Calculated properties

wurtzite aluminum nitride (space group P6_3mc, hexagonal), P-for-N substitution (PN), ground-state structure at each charge state q by DFT-r2SCAN (remark: one charge would lose its carrier to a band; not checked against measurements) → transition level ε(+/2+) measured from the VBM -0.17 eV, shift per unit pressure of the (+2/+1) defect level measured from the valence band edge, ET − EV 2 meV/GPa, pressure coefficient of the energy separation from the (+2/+1) level up to the CBM 40 meV/GPa
MgO (space group Fm-3m), F on O's site next to interstitial H, in its lowest form at each charge by DD-r2SCAN (remark: the pair may not be bound; not checked against measurements) → transition level ε(0/2+) measured from the VBM 4.85 eV, shift per unit pressure of the (+2/0) defect level measured from the valence band edge, ET − EV 10 meV/GPa, pressure coefficient of the energy separation from the (+2/0) level up to the CBM 55 meV/GPa
InGaZnO4 (space group P2/m), vacancy of Zn next to a vacancy of Zn, with its cations ordered, in its lowest form at each charge by DD-r2SCAN (remark: the pair may not be bound; not checked against measurements) → transition level ε(3-/-) measured from the VBM 2.41 eV, shift per unit pressure of the (-1/-3) defect level measured from the valence band edge, ET − EV -2 meV/GPa, pressure coefficient of the energy separation from the (-1/-3) level up to the CBM 25 meV/GPa
anosovite-type tantalum(V) nitride, P-for-N substitution (PN), site 8f (4 × Ta, mean bond length 2.12 Å) by DD-RSH-CAM (remark: an unsure finite-size correction) → transition level ε(4+/6+) measured from the VBM 1.45 eV, transition level ε(4+/6+) measured down from the CBM 0.85 eV
alpha-quartz silicon dioxide (space group P3_221, trigonal), Gd-for-Si substitution (GdSi) by DD-RSH-CAM (remark: a charge may not be stable; the host's gap may be too wide; this method missed its lab check; 4f levels left out) → transition level ε(-/0) measured from the VBM 3.78 eV, transition level ε(-/0) measured down from the CBM 7.14 eV
C on S's site beside C on S's site in the same plane in free-standing monolayer 2H-MoS2 by rev-vdW-DF2 (remark: such values missed their lab check) → transition level ε(0/+) measured from the VBM -0.29 eV, transition level ε(0/+) measured down from the CBM 2.01 eV, vacuum-aligned ε(+1/0) -6.45 eV, transition level ε(-/0) measured from the VBM 1.24 eV, transition level ε(-/0) measured down from the CBM 0.49 eV, vacuum-aligned ε(0/-1) -4.92 eV
zinc blende SiGe, W-for-Si substitution (WSi), alloy with ordered site occupancy, spin-only moment 2 μ_B at charge state 0, 1 μ_B at charge state -1 by DFT-HSE06 (remark: the same atoms are lower as another defect; the spin is unsure) → transition level ε(-/0) measured from the VBM 1.06 eV, transition level ε(-/0) measured down from the CBM 0.03 eV
H adatom on free-standing penta-PdSe2 monolayer by DFT-HSE06 (remark: such values missed their lab check) → transition level ε(0/+) measured from the VBM 0.76 eV, transition level ε(0/+) measured down from the CBM 1.45 eV, vacuum-aligned ε(+1/0) -5.21 eV, transition level ε(-/0) measured from the VBM 1.42 eV, transition level ε(-/0) measured down from the CBM 0.79 eV, vacuum-aligned ε(0/-1) -4.55 eV
an extra Rh atom in amorphous SiO2, mean over cells' lowest sites by HSE06 on r2SCAN geometries (remark: not checked against measurements; a learned potential made the glass) → transition level ε(+/2+) measured from the VBM 1.53 eV, transition level ε(0/+) measured from the VBM 4.35 eV, transition level ε(-/0) measured from the VBM 5.49 eV
t-zirconium dioxide, Ti at an interstitial site (Ti_i) by DD-RSH-CAM (remark: a lower state may be missing; less sure for a partly filled d or f shell; this method missed its lab check) → transition level ε(+/2+) measured from the VBM 4.99 eV, transition level ε(+/2+) measured down from the CBM 1.68 eV, transition level ε(0/+) measured from the VBM 5.25 eV, transition level ε(0/+) measured down from the CBM 1.41 eV
zinc blende ZnSe, P at an interstitial site (P_i) by G₀W₀@r2SCAN + r2SCAN relaxation energies (remark: a lower state may be missing; a charge may not be stable; an unsure finite-size correction; the host's gap may be too narrow; not converged with the cell's size; not checked against measurements) → transition level ε(2+/3+) measured from the VBM 0.39 eV
4H-silicon carbide, Re-for-Si substitution (ReSi), hexagonal Si site, spin moment 1 μB in charge state 0 and 0 μB in charge state -1 by HISS (remark: this method missed its lab check) → transition level ε(-/0) measured from the VBM 3.04 eV, transition level ε(-/0) measured down from the CBM 0.64 eV
monoclinic hafnia (space group P2_1/c, monoclinic), Ag at an interstitial site (Ag_i), total magnetization (μB): 1 for q = 0, 0 for q = -1 by DD-r2SCAN (remark: one charge is never the lowest (negative U)) → transition level ε(-/0) measured from the VBM 5.14 eV, transition level ε(-/0) measured down from the CBM 1.44 eV
Si2CN4 (space group Aea2), interstitial Al by DD-RSH-CAM (remark: a lower state may be missing; this method missed its lab check) → transition level ε(0/+) measured from the VBM 3.48 eV, transition level ε(0/+) measured down from the CBM 3.99 eV, transition level ε(-/0) measured from the VBM 4.16 eV, transition level ε(-/0) measured down from the CBM 3.31 eV
free-standing GaSe monolayer with an Ni adatom by rev-vdW-DF2 (remark: the same atoms are lower as another defect; such values missed their lab check) → transition level ε(0/+) measured from the VBM 0.19 eV, transition level ε(0/+) measured down from the CBM 1.67 eV, vacuum-aligned ε(+1/0) -5.83 eV, transition level ε(-/0) measured from the VBM 1.88 eV, transition level ε(-/0) measured down from the CBM -0.02 eV, vacuum-aligned ε(0/-1) -4.14 eV
C on Se's site in free-standing monolayer GeSe (puckered) by DFT-HSE06 (remark: the carrier is lower when delocalised; such values missed their lab check) → transition level ε(0/+) measured from the VBM -0.22 eV, transition level ε(0/+) measured down from the CBM 2.13 eV, vacuum-aligned ε(+1/0) -5.34 eV
beta-silicon nitride (space group P6_3/m, hexagonal), C-for-Si substitution paired with H at an interstitial site (C_Si–H_i), total magnetic moment 1 μB for q = 0 and 0 μB for q = -1, metastable configuration at q = 0 by DFT-HSE06 (remark: it has rearranged away from the named sites; one charge is never the lowest (negative U)) → transition level ε(-/0) measured from the VBM 1.75 eV, transition level ε(-/0) measured down from the CBM 4.01 eV
cristobalite-like germanium diselenide (space group I-42d, tetragonal), B at an interstitial site (B_i) by DD-RSH-CAM (remark: a lower state may be missing; this method missed its lab check) → transition level ε(-/0) measured from the VBM 1.61 eV, transition level ε(-/0) measured down from the CBM 1.27 eV
monoclinic tungsten(VI) oxide (space group P2_1/c, monoclinic), Cl-for-O substitution (ClO), 4e position, CN = 2 (W), average neighbour distance 1.97 Å by DD-RSH-CAM (remark: a less sure level; this method missed its lab check) → transition level ε(0/+) measured from the VBM 3.69 eV, transition level ε(0/+) measured down from the CBM 0.20 eV
Ta on B's site in free-standing monolayer h-BN by dielectric-dependent range-separated hybrid r2SCAN (remark: such values missed their lab check) → transition level ε(+/2+) measured from the VBM -0.33 eV, vacuum-aligned ε(+2/+1) -8.17 eV, transition level ε(0/+) measured from the VBM 3.57 eV, vacuum-aligned ε(+1/0) -4.27 eV, transition level ε(-/0) measured from the VBM 6.28 eV, vacuum-aligned ε(0/-1) -1.56 eV
interstitial selenium embedded within a suspended 2H-phase WSe2 monolayer subjected to 2% equibiaxial tension by r2SCAN+rVV10 with spin–orbit coupling (remark: the same atoms are lower as another defect; such values missed their lab check) → transition level ε(0/+) measured from the VBM 0.27 eV, transition level ε(0/+) measured down from the CBM 0.90 eV, vacuum-aligned ε(+1/0) -4.90 eV, transition level ε(-/0) measured from the VBM 1.37 eV, transition level ε(-/0) measured down from the CBM -0.20 eV, vacuum-aligned ε(0/-1) -3.80 eV
Sb on W's site in free-standing monolayer 2H-WS2 by DFT-HSE06 (remark: such values missed their lab check) → transition level ε(2-/-) measured from the VBM 2.73 eV, transition level ε(2-/-) measured down from the CBM -0.37 eV, vacuum-aligned ε(-1/-2) -3.38 eV
diamond-cubic Ge (space group Fd-3m), I on Ge's site by DFT-HSE06 (remark: an unsure finite-size correction; a charge may not be stable; spin-orbit coupling matters here, and is left out; this method missed its lab check) → transition level ε(+/2+) measured from the VBM 0.28 eV, transition level ε(+/2+) measured down from the CBM 0.48 eV
α-Ga2O3 (space group R-3c), Cu on Ga's site by DD-RSH-CAM (remark: less sure for a partly filled d or f shell; the host's gap may be too wide; this method missed its lab check) → transition level ε(0/+) measured from the VBM 1.49 eV, transition level ε(0/+) measured down from the CBM 4.41 eV, transition level ε(-/0) measured from the VBM 2.56 eV, transition level ε(-/0) measured down from the CBM 3.35 eV